r²SCAN+U run on LiFeV(PO4)2(OH)2 [P1] finished: energy above hull (E_hull) = 14 meV per atom, density = 3.19 g/cm3
r2SCAN run on Sr4Au3Zn [Pmm2] finished: second-order elastic constant C44 = 20.9 GPa, second-order elastic constant C55 = 18.5 GPa, second-order elastic constant C66 = 20.9 GPa
r²SCAN+rVV10 run on NaTlReCl6 [P-31c] finished: hole effective mass mh* in the (001) plane = 5.2 m₀, hole effective mass along the c axis = 2.5 m₀
r2SCAN run on NiSn [P63/mmc] finished: colour parameter L* = 79, a* = -4, b* value = 7, CIELAB chroma C* = 8
r2SCAN run on Mg4Rh2GeSi [P-6m2] finished: Vzz at the Ge nucleus = 17.6 ×10²¹ V/m², η of the EFG at Ge = 0.00, absolute value of the nuclear quadrupole coupling constant of germanium = 83.2 MHz, highest-frequency Ge NQR line = 13.9 MHz, Vzz at the Si nucleus = 6.68 ×10²¹ V/m², η of the EFG at Si = 0.00
r2SCAN run on Cs2PdF5 [P4/mmm] finished: density of states effective mass for electrons = 7.1 m₀, effective DOS Nc (T = 300 K) = 4.8e+20 cm^-3, gap to the next-higher conduction band in the same spin channel = 0.10 eV, valence-band hole effective mass = 0.55 m₀, valence-band density-of-states effective mass = 6.6 m₀, Nv at 300 K = 4.2e+20 cm^-3
r2SCAN run on Ba2Re6S11 [R-3c] finished: mean Bader charge on barium atoms = 1.54 e, mean Bader charge on rhenium atoms = 0.99 e, mean Bader charge on sulfur atoms = -0.82 e
r2SCAN run on Ta3CuAl2C [Fd-3m] finished: occupation n_5d per Ta atom = 4.0, barycentre of the filled part of the Ta 5d band referenced to the Fermi energy = -3.05 eV, occupation n_3d per Cu atom = 9.7, barycentre of the filled part of the Cu 3d band referenced to the Fermi energy = -4.10 eV, occupation n_3p per Al atom = 2.5, barycentre of the filled part of the Al 3p band referenced to the Fermi energy = -3.81 eV